First-principles data

[hybrid DFT (HSE06)] 4H-SiC, Si-vacancy-assisted migration of Si-site N, 2- charge state, unpaired electrons: 1 (remark: this method missed its lab check): migration barrier (within the (0 0 1) plane) = 6.17 eV